{"compound": "bare Si(100), with buckled dimers (p(2×2))", "system": "one impact of a neutral 50 eV Xe atom, incident along the normal, on a line that passes 1.79 Å from Si at the top and 0.84 Å from Si 1.4 Å below the top, slab at 0 K", "method": "r2SCAN meta-GGA", "remark": "not checked against measurements; a longer run might end differently; not converged with the k-mesh; one trajectory, not a mean", "lasting ΔE: relaxed slab with Xe and whatever it lost, at rest, minus pristine slab and free Xe [eV]": 10.00}
{"compound": "amorphous In-Ga-Zn oxide (In:Ga:Zn = 1:4:1)", "system": "Ga atom (with a share of the trapped electrons; neighbours O at 1.95, 2.01, 2.03 and 2.07 Å; nearest metal Ga at 2.54 Å; 1.68 Å from the defect) at an O vacancy (charge 0; the missing O was bonded to 2 Ga; nearest metals Ga at 1.7 Å, Ga at 1.7 Å, Zn at 2.7 Å, Ga at 2.9 Å and Zn at 3.1 Å)", "method": "HSE06 on r2SCAN geometries", "remark": "such values missed their lab check; a learned potential made the glass", "C_Q(⁷¹Ga) [MHz]": -12.3, "EFG tensor asymmetry": 0.35}
{"compound": "a-In–Ga–Zn–O with cation ratio In:Ga:Zn = 2:1:2", "system": "O atom (bonded to 1 In, 2 Ga and 1 Zn; 3.78 Å from the defect) at an O vacancy (charge +2; the missing O was bonded to 2 In, 1 Ga and 1 Zn; nearest metals Ga at 2.1 Å, Zn at 2.4 Å, In at 2.4 Å, In at 2.7 Å and Ga at 3.0 Å)", "method": "LAK on r2SCAN geometries", "remark": "such values missed their lab check; a learned potential made the glass; includes a lasting rearrangement of the glass", "electric quadrupole coupling constant C_Q of the O-17 nucleus [MHz]": -3.09}
{"compound": "amorphous Ga-Zn-O with Ga:Zn = 1:5", "system": "Zn atom (bonded to 4 O; 3.56 Å from the defect) at an O vacancy holding two H (charge 0; as two H on metals; the missing O was bonded to 1 Ga and 3 Zn; nearest metals Ga at 1.6 Å, Zn at 2.1 Å, Zn at 2.2 Å, Zn at 3.0 Å and Zn at 3.5 Å)", "method": "HSE06 on r2SCAN geometries", "remark": "such values missed their lab check; a learned potential made the glass; includes a lasting rearrangement of the glass", "⁶⁷Zn NMR quadrupolar coupling parameter C_Q [MHz]": 17.5}
{"compound": "a-In–Ga–Zn–O with cation ratio In:Ga:Zn = 1:3:2", "system": "O atom (bonded to 2 Ga and 1 Zn; 3.76 Å from the defect) at interstitial H (charge -1; as a hydroxyl; nearest metals Ga at 2.4 Å, Ga at 2.7 Å, Ga at 2.7 Å, Zn at 2.7 Å and Zn at 2.7 Å)", "method": "r2SCAN meta-GGA", "remark": "such values missed their lab check; a learned potential made the glass; metals trap two of the electrons, and in HSE06 such forms are almost never as stable as charge +1; includes a lasting rearrangement of the glass; the sign means little, as η is near 1", "electric quadrupole coupling constant C_Q of the O-17 nucleus [MHz]": -4.23, "EFG tensor asymmetry": 0.94}
{"compound": "Q³ α-cristobalite SiO2(101) surface (4.9 SiOH nm⁻²)", "system": "band of the bend of OH bonded to Hf and Si (the higher in wavenumber of 2 such; one mode per cell) at the reacting site after the step Ta-O-H* + HfCl4 → Ta-O-HfCl3* + HCl (earlier: TaCl5 binds at O-H and loses Cl as HCl, then H2O replaces the grafted group's Cl with OH, releasing HCl (four times)), 1.6 nm² cell", "method": "rev-vdW-DF2", "remark": "not checked against measurements; the product may have lower forms", "out-of-plane IR intensity per cell [km/mol]": 110}
{"compound": "amorphous In-Ga-Zn oxide (In:Ga:Zn = 1:1:4)", "system": "O atom (neighbours Zn at 1.90 Å (which has 4 O), Zn at 1.95 Å (4 O), Zn at 1.95 Å (3 O), Zn at 2.11 Å (4 O); 3.54 Å from the defect) at an O vacancy (charge +1; the missing O was bonded to 4 Zn; nearest metals Zn at 1.8 Å, Zn at 2.1 Å, Zn at 3.1 Å, Zn at 3.2 Å and In at 3.4 Å)", "method": "LAK on r2SCAN geometries", "remark": "a learned potential made the glass; it may ionize in a larger cell; this form is never the stable one in HSE06", "s-like net spin within the atom's PAW radius [electrons]": 0.005, "p-projected spin density integrated over the atomic PAW sphere [electrons]": 0.046}
{"compound": "ordered Hf0.5Zr0.5O2", "space_group": "P-1", "system": "P_O center, an ordered alloy, on the 2i site with 1 Hf + 2 Zr + 1 O neighbours at a mean 2.20 Å", "method": "r2SCAN meta-GGA", "closest phosphorus–oxygen distance, charge state +7 [Å]": 1.52, "phosphorus displacement from the lattice site in the +7 charge state [Å]": 2.14}
{"compound": "tungsten at the coincidence interface joining Ru(0001) to β-Si3N4(0001)", "system": "one solute atom per 1.58 nm², matched at 25:3 surface cells, rotated by 30°, Si3N4 strained by 2.6% and 2.6%", "method": "r2SCAN meta-GGA", "remark": "not checked against measurements; an idealized interface, with no sites tried inside the Si3N4; the fracture surfaces are metastable; includes a transfer of charge that parted faces wouldn't have", "ΔE_seg (free surface) for a solute moving from a bulk Ru substitutional site onto the Si3N4 fracture surface, negative if bound [eV]": 1.94}
{"compound": "alpha-Al2O3", "space_group": "R-3c", "system": "C on O's site next to Zr on Al's site, charge 0, spin 1/2, about C1 symmetry, nucleus: O with 4 Al at 1.86 to 1.97 Å, 2.63 Å from the atom with the most spin", "method": "r2SCAN on HSE06 geometries", "remark": "in a test radical the isotropic part was over 25% off the all-electron value", "a_iso(¹⁷O) [MHz]": -24.5, "A_dip(¹⁷O) (A∥ = A_iso + 2A_dip) [MHz]": -5.54}
{"compound": "electron-impact appearance of Cl⁺ from gaseous NbCl5(py), with neutral NbCl4(py) and 2 e⁻ as co-products", "system": "py: pyridine", "method": "r2SCAN-D4//ωB97X-D3(BJ)", "remark": "not checked against measurements", "reaction threshold energy from thermochemistry at 0 K [eV]": 16.22}
{"compound": "gas-phase reaction SiH2I2 + (CH3)2NNH2 → SiHI2NHN(CH3)2 + H2", "method": "PW6B95-D3(BJ)//ωB97X-D3(BJ)", "enthalpy change of the reaction at 298 K [kJ/mol]": -61.5}
{"compound": "C_O with added H near the a-Al2O3/a-InGaZnO4 interface", "system": "6.9 Å into the amorphous InGaZnO4 from interface 1", "method": "HISS", "remark": "one site in one model; one charge is only metastable; includes a wider rearrangement of the stack; an unsure charge correction; its depth differs with its charge; the same calculation in HSE06 missed its lab check", "thermodynamic charge-state transition energy (+5/+4) measured from the valence band top of amorphous InGaZnO4 [eV]": 5.66}
{"compound": "Ge-doped AlSb (F-43m, 6.25% of Sb sites substituted, 1.1×10²¹ cm⁻³)", "system": "periodic array of neutral dopants, at the undoped r2SCAN+rVV10 lattice, no spin-orbit coupling", "method": "r2SCAN meta-GGA", "remark": "not checked against measurements", "penetration of the Fermi level into the valence band of the impurity-free host with as many holes in a uniform negative background [eV]": 0.271}
{"compound": "(111) surface of germanium with one H atop every top-layer Ge atom", "system": "etch step (*Ge)SiH2(OH) + H(g) → *Ge• + SiH3(OH)(g) (H• breaking the last Si-Ge back bond, from the Si side), 1.25 nm² cell", "method": "RPBE//r2SCAN+rVV10", "remark": "not checked against measurements", "pre-reaction adsorption energy, negative for a bound state [eV]": 0.06, "ΔEr from isolated reactants to desorbed products [eV]": -1.56, "ΔE from separated reactants to adsorbed products, prior to desorption [eV]": -1.42, "product desorption energy [eV]": -0.14}
{"compound": "ZB gallium(III) arsenide", "system": "(O_As + Si_As) complex, charge -1, spin 1/2, about C1 symmetry, nucleus: Ga with 3 As at 2.46 to 2.47 Å, with the most spin", "method": "DD-PBE0 on HSE06 geometries", "remark": "this charge is never the stable one", "atomic spin population (Voronoi partitioning) [electrons]": 0.349}